First-principles data

HSE predicts that BiSeAt (space group P3m1) has a calculated band gap E_g of 1.78 eV.

r²SCAN shifted to the HSE06 gap gives NbYO4 (space group I4_1/amd) a refractive index perpendicular to the c axis at 589 nm of 1.93 and an index of refraction along c at a wavelength of 589 nm of 2.08.

r²SCAN+rVV10 gives Ga3FrCl8 (space group C2/m) a francium electric field gradient (V_zz) of 17.8 ×10²¹ V/m² and an asymmetry parameter η of the Fr EFG tensor of 0.98.

r²SCAN gives Co9MnTa2 (space group P4/mmm) a tantalum 5d density of states at the Fermi energy per eV per tantalum atom of 0.22, a manganese 3d density of states at the Fermi energy per eV per manganese atom of 0.63 and a cobalt 3d density of states at the Fermi energy per eV per cobalt atom of 0.74.

r²SCAN gives Zn3RhMg2 (space group R-3m) a zinc electric field gradient (V_zz) of -8.82 ×10²¹ V/m², an asymmetry parameter η of the Zn EFG tensor of 0.13, a magnitude of C_Q(Zn) of 26.0 MHz and a maximum zinc nuclear quadrupole resonance (NQR) frequency of 7.78 MHz.

r²SCAN predicts that CuPbF6 (space group P-1) has an electron effective mass at 5° from c* of 1.4 m₀, an electron effective mass m_e* (10° off the b-axis) of 1.8 m₀ and an electron m* at 18° relative to the a axis of 2.1 m₀.

r²SCAN gives Al5ZnNi6 (space group Cmmm) a V/N of 11.7 A^3/atom.

r²SCAN+rVV10 predicts that Cs3Tl3GeBr8 (space group R-3m) has a minimum germanium–bromine bond distance d_min of 2.85 angstrom, a minimum thallium–bromine bond distance d_min of 3.31 angstrom and a minimum cesium–bromine bond distance d_min of 3.52 angstrom.

HSE predicts that V3Mg2O8 (space group C2/m) has a calculated direct gap E_g^dir of 2.45 eV.

r²SCAN gives GaIn5Zn (space group C2/c) a zinc 3d density of states at the Fermi energy per eV per zinc atom of 0.009, an indium 5s density of states at the Fermi energy per eV per indium atom of 0.12, an indium 5p density of states at the Fermi energy per eV per indium atom of 0.30, a gallium 4s density of states at the Fermi energy per eV per gallium atom of 0.10 and a gallium 4p density of states at the Fermi energy per eV per gallium atom of 0.38.

r²SCAN predicts that IrNi2ScB (space group P4/mmm) has a shear modulus of 63.3 GPa, a modulus of elasticity of 172 GPa, a ν of 0.35, a mass density of 9.68 g/cm3, a modulus of hydrostatic compression of 194 GPa and a universal anisotropic index of 2.3.

r²SCAN predicts that InNi2Mg3 (space group Fd-3m) has a wavelength of the dip in reflectivity of 480 nm and a reflectivity at the bottom of the spectral dip of 57 %.